Calculated properties

## Ti4S2Se3Te3 (space group P3m1)
PET-OMat-S (machine-learned potential) results
remark: doubtful: it includes the strain energy of another functional's geometry
E_form: -0.87 eV per atom

## Co2Cu (space group P4/mmm, #123)
revPBE results
magnetization M: 1.20 μ_B/atom